First-principles data

When H3O⁺-assisted cleavage of the Si–N bond by HF in water for the Si(CH3)2(NH2)-NHSiH3 cluster model of SiCN (3 further explicit waters, etchant at 1 mol/L, its parts already together, associative path) is calculated with ωB97M-V/SMD//B3LYP-D4 (remark: this method missed its lab check), the electronic energy of the product complex relative to the separated reactants is -183.6 kJ/mol. When the reaction SiH4(g) → SiH3* + H* (dissociative adsorption) at the two atoms of one dimer (bare Ge and bare Ge) on clean Ge0.875Sn0.125(001)-(2×1), coherently strained to the Ge lattice constant (−1.9%) (2.56 nm² cell) is calculated with transition-state theory on r2SCAN+rVV10 (remark: this method missed its lab check on barriers; one random arrangement of the alloy), the log10 of the rate of crossing the barrier in s⁻¹ (from the gas at 1 Torr, per free site, 300 °C) is 0.9, the log10 of the rate of crossing the barrier in s⁻¹ (from the gas at 1 Torr, per free site, 400 °C) is 1.3, the log10 of the rate of crossing the barrier in s⁻¹ (from the gas at 1 Torr, per free site, 500 °C) is 1.6, the log10 of the rate constant of crossing the barrier in s⁻¹ (from the adsorbed state, 300 °C) is 7.5, the log10 of the rate constant of crossing the barrier in s⁻¹ (from the adsorbed state, 400 °C) is 8.2 and the log10 of the rate constant of crossing the barrier in s⁻¹ (from the adsorbed state, 500 °C) is 8.7.